First-principles data

crystal & space group & theory & result \\
\hline
orthorhombic lanthanum titanium trioxide & - & r²SCAN+U & bulk/shear modulus ratio 2.56; speed of longitudinal sound waves 6.43 km s⁻¹; transverse sound velocity 3.26 km s⁻¹; Debye velocity 3.65 km s⁻¹; Debye temperature 467 K; lower limit of lattice thermal conductivity 1.3 W m⁻¹ K⁻¹ \\
Y4Mg5 & I4/mmm & DFT-r2SCAN & avg. Bader charge (Y) 0.76 e; avg. Bader charge (Mg) -0.50 e \\
LiAlB14 & Imma & DFT-r2SCAN & a-axis electron effective mass 0.28 mₑ; electron effective mass along the b axis 0.43 mₑ; electron m* (∥ c) 0.93 mₑ \\
Cu2Mg(PO4)2 & C2 & DFT-r2SCAN & spacing between the uppermost valence band and the next one of like spin 0.06 eV \\
Ag2Co2NpS6 & C2/m & DFT-r2SCAN & me* (17° from c*) 1.1 mₑ; electron effective mass along the b axis 1.6 mₑ; me* at 17° from a 2.8 mₑ \\
K2TlCrBr6 & P2_1/c & r²SCAN+U+rVV10 shifted to the HSE06 gap & static refractive index n(0) 1.99; electronic part of the relative permittivity (εel) 3.96; 589 nm refractive index 2.15; birefringence Δn at long wavelengths 0.031; birefringence Δn at 589 nm 0.054; direct-transition absorption onset at α = 1 × 10⁴ cm⁻¹ 2.61 eV \\
Tb(CH3ON)2(HCO2)3 & C2 & r²SCAN shifted to the HSE06 gap & refractive index at 589 nm for light polarized at 24° to a 1.59; 589 nm refractive index for polarization 43° off the c-axis 1.63; refractive index n along [010] at λ = 589 nm 1.63 \\
Cr2RhIr & Pmmm & DFT-r2SCAN & largest sphere-integrated spin magnetisation 2.78 Bohr magnetons \\
Heusler ScPd2In & Fm-3m & DFT-r2SCAN & imaginary part of the dielectric constant due to interband transitions at 0.5 eV 37; imaginary part of the dielectric constant due to interband transitions at 0.75 eV 24; imaginary part of the dielectric constant due to interband transitions at 1 eV 18; imaginary part of the dielectric constant due to interband transitions at 1.25 eV 30; imaginary part of the dielectric constant due to interband transitions at 1.5 eV 11; imaginary part of the dielectric constant due to interband transitions at 2 eV 4.8 \\
manganese & C2/m & DFT-r2SCAN & resistivity × MFP, worst axis 39.2 ×10⁻¹⁶ Ω m² \\
NaCu3V4O12 & Im-3 & DFT-r2SCAN & bulk/shear modulus ratio 1.88; speed of longitudinal sound waves 8.69 km s⁻¹; transverse sound velocity 4.85 km s⁻¹; Debye velocity 5.40 km s⁻¹; Debye temperature 761 K; lower limit of lattice thermal conductivity 2.3 W m⁻¹ K⁻¹ \\
Ti2Pd9Te & P4/mmm & DFT-r2SCAN & 5p orbital population per Te atom (occupied states) 4.1; tellurium 5p band centre (filled states only, Fermi level at zero) -4.62 eV \\